DFT results

[r2SCAN+rVV10] niobium nickel germanide (Nb2NiGe2) [No. 12], (1 0 0) surface plane, 17.1 Å thick layer: work function φ = 4.32 eV
[HSE] (1 0 0) Sr2GaSbP surface [No. 11], 13.9 Å thick layer: work function φ = 2.86 eV
[HSE] (1 0 0) intermetallic Zr5Cu2Al surface [No. 139], 4.3 Å thick layer: work function φ = 3.47 eV
[r²SCAN] intermetallic NbAu4, slab cut parallel to the (0001) plane, thickness ≈ 12 Å, indexed as {111} in the underlying cubic cell, Ag substituted for the outermost Au: work function φ = 4.37 eV
[HSE] intermetallic Au2Ga5, slab cut parallel to the (001) plane, thickness ≈ 10 Å, indices referred to the ordered cell, Cu substituted for the outermost Au: work function φ = 4.20 eV
[GGA-PBEsol] (1 1 0) Y3Te2Se surface [No. 139], 5.9 Å thick layer: work function φ = 3.29 eV
[GGA-PBEsol] intermetallic LuAgSn, slab cut parallel to the (10-10) plane, ~8 Å thick: work function φ = 4.60 eV
[r²SCAN] intermetallic PdAuAg, slab cut parallel to the (100) plane, ≈9-Å-thick layer, indices in the ordered crystal's lattice basis: work function φ = 4.91 eV
[r²SCAN] (1 0 1) intermetallic ZrNb4Mn5 surface [No. 123], 11.9 Å thick layer: work function φ = 3.85 eV
[GGA-PBEsol] (1 1 0) intermetallic Co4CuAl5 surface [No. 123], 8.0 Å thick layer: work function φ = 4.90 eV
[HSEsol] (11-20) intermetallic Ba3Ca surface [No. 187], 4.2 Å thick layer (remark: doubtful: a label or description may not fit the structure that was computed): work function φ = 2.42 eV
[GGA-PBEsol] zirconium titanium telluride (ZrTi3Te8), Bi_Te (next to 3 Ti) in a sheet, sublattice concentration 1/24 (remark: doubtful): work function φ = 4.89 eV
[GGA-PBEsol] (1 0 1) intermetallic FeCu2Al4 surface [No. 139], 3.8 Å thick layer: work function φ = 4.48 eV
[LDA] (0 1 0) intermetallic BaCa2Au2 surface [No. 36], 14.6 Å thick layer: work function φ = 2.90 eV
[optB88-vdW] Sr2As [I4/mmm], (100) surface, 11.9 Å film: work function φ = 2.61 eV
[r2SCAN+SOC] (1 0 0) intermetallic AgAl3 surface [No. 129], 12.9 Å thick layer: work function φ = 4.15 eV
[HSE] (1 1 0) intermetallic W5Mo4 surface [No. 139], 13.3 Å thick layer: work function φ = 4.68 eV
[HSE03] WPt2 [Cmcm], (001) surface, 4.5 Å film: work function φ = 5.19 eV
[HSE] (1 1 0) intermetallic NbRhAu surface [No. 107], 9.5 Å thick layer: work function φ = 4.89 eV
[r2SCAN+D3(BJ)] HfTi2Te6, neutral Ti vacancy in a sheet, 36-atom cell: work function φ = 5.44 eV
[HSE] tantalum titanium silicide (TaTi2Si3) [No. 10], (1 0 0) surface plane, 11.2 Å thick layer: work function φ = 3.40 eV
[mTASK] intermetallic ScZrBi, slab cut parallel to the (001) plane, thickness ≈ 8 Å, indices referred to the ordered cell, Lu substituted for the outermost Sc: work function φ = 1.35 eV
[vdW-DF-C09] (11-20) intermetallic SrMgPd2 surface [No. 166], 9.0 Å thick layer: work function φ = 3.12 eV
[BEEF-vdW] (1 0 0) intermetallic SrZn2InGa surface [No. 107], 8.8 Å thick layer: work function φ = 3.71 eV
[GGA-PBEsol] (10-10) intermetallic BaCu2Al surface [No. 194], 7.4 Å thick layer: work function φ = 3.19 eV
[GGA-PBEsol] (10-10) intermetallic Au3Cu2Zn3 surface [No. 189], 12.1 Å thick layer: work function φ = 4.59 eV
[GGA-PBEsol] (1 1 0) intermetallic WRu2Zn surface [No. 225], 8.6 Å thick layer: work function φ = 4.89 eV
[HSE] (0 1 0) intermetallic IrNi5 surface [No. 8], 6.4 Å thick layer (remark: doubtful): work function φ = 4.26 eV
[GGA-PBEsol] NiAu4Cu5 [P4/mmm], (110) surface, 6.2 Å film: work function φ = 5.05 eV
[PBEsol+SOC] (0 0 1) intermetallic UPt surface [No. 63], 7.9 Å thick layer: work function φ = 3.85 eV
[GGA-PBEsol] Ti2NbVO8 [Imm2], (100) surface, 9.8 Å film: work function φ = 4.82 eV
[r2SCAN+SOC] zirconium molybdenum germanide (ZrMoGe) [No. 62], (0 0 1) surface plane, 16.6 Å thick layer: work function φ = 4.16 eV